{"compound": "SiSn", "space_group": "P63mc", "method": "HSE06", "theoretical smallest direct gap [eV]": 0.748}
{"compound": "WV3Zr2", "space_group": "R-3m", "system": "neutral zirconium-on-vanadium antisite, 24-atom cell, chemical potentials of the pure elements", "method": "PET-OMAD-S (machine-learned potential)", "formation energy [eV]": 0.72}